Computed values

[transition-state theory on rev-vdW-DF2//r2SCAN+rVV10] amorphous SiO2 with 4.1 OH per nm², MoCl5 adsorbed on a full inhibitor layer of methanesulfonic acid (bound by MeSO3H + OH* → CH3SO3* + H2O; 3.4 per nm²), less one molecule per cell,, 1.45 nm² cell (remark: not checked against measurements; one patch of a glass that a learned potential made; the slab has a lower form; with estimated vibrations): Arrhenius activation energy of molecular desorption (400 °C) = 0.77 eV, log10 of the rate constant of molecular desorption in s⁻¹ (250 °C) = 10.7, log10 of the rate constant of molecular desorption in s⁻¹ (400 °C) = 12.4
[transition-state theory on rev-vdW-DF2//r2SCAN+rVV10] amorphous Al₂O₃ surface with an OH density of 7.2 nm⁻², Mo(CO)6 adsorbed on a full inhibitor layer of CF3COOH (bound by CF3COOH + OH* → C2O2F3* + H2O; 3.6 per nm²), less one molecule per cell,, surface cell area 1.11 nm² (remark: not checked against measurements; one patch of a glass that a learned potential made; the slab has a lower form; with estimated vibrations): Arrhenius activation energy of molecular desorption (250 °C) = 0.73 eV, log10 of the rate constant of molecular desorption in s⁻¹ (150 °C) = 8.0, log10 of the rate constant of molecular desorption in s⁻¹ (250 °C) = 9.7, log10 of the rate constant of molecular desorption in s⁻¹ (350 °C) = 10.8
[transition-state theory on optB88-vdW//r2SCAN+rVV10] clean Mo(110), tetrakis(dimethylamido)molybdenum adsorbed on a full inhibitor layer of aniline (bound by aniline → C6H6N* + ½ H2; 2.6 per nm²), surface cell area 1.54 nm² (remark: not checked against measurements; with estimated vibrations): Arrhenius activation energy of molecular desorption (250 °C) = 0.78 eV, log10 of the rate constant of molecular desorption in s⁻¹ (150 °C) = 9.3, log10 of the rate constant of molecular desorption in s⁻¹ (250 °C) = 11.1, log10 of the rate constant of molecular desorption in s⁻¹ (350 °C) = 12.3
[transition-state theory on r2SCAN+rVV10] non-crystalline Si₃N₄ with 4.3 surface NH₂ and 4.3 surface NH per square nanometer, tris(acetylacetonato)ruthenium adsorbed on a full inhibitor layer of acetic acid (bound by AcOH + NH2* → C2H3O2* + NH3; 4.3 per nm²), less one molecule per cell,, surface cell area 1.16 nm² (remark: not checked against measurements; one patch of a glass that a learned potential made; the slab has a lower form; with estimated vibrations): Arrhenius activation energy of molecular desorption (250 °C) = 1.06 eV, log10 of the prefactor of molecular desorption in s⁻¹ (250 °C) = 19.3, log10 of the rate constant of molecular desorption in s⁻¹ (150 °C) = 6.6, log10 of the rate constant of molecular desorption in s⁻¹ (250 °C) = 9.0, log10 of the rate constant of molecular desorption in s⁻¹ (350 °C) = 10.6
[transition-state theory on r2SCAN+rVV10] bare Cu(111), RuO4 adsorbed on a full inhibitor layer of butylamine (bound by BuNH2 → C4H10N* + ½ H2; 6.1 per nm²), less one molecule per cell,, 1.48 nm² cell (remark: not checked against measurements; with estimated vibrations): Arrhenius activation energy of molecular desorption (250 °C) = 3.57 eV, log10 of the prefactor of molecular desorption in s⁻¹ (250 °C) = 17.0, log10 of the rate constant of molecular desorption in s⁻¹ (150 °C) = -25.6, log10 of the rate constant of molecular desorption in s⁻¹ (250 °C) = -17.4, log10 of the rate constant of molecular desorption in s⁻¹ (350 °C) = -11.9
[transition-state theory on r2SCAN+rVV10] bare Ru(0001), tricarbonyl(1,3-cyclohexadiene)ruthenium adsorbed on a full inhibitor layer of pyridine (bound by pyridine → pyridine*; 2.5 per nm²), 1.57 nm² cell (remark: not checked against measurements; it binds more strongly between the inhibitors; with estimated vibrations): Arrhenius activation energy of molecular desorption (250 °C) = 0.61 eV, log10 of the prefactor of molecular desorption in s⁻¹ (250 °C) = 18.1, log10 of the rate constant of molecular desorption in s⁻¹ (150 °C) = 10.8, log10 of the rate constant of molecular desorption in s⁻¹ (250 °C) = 12.2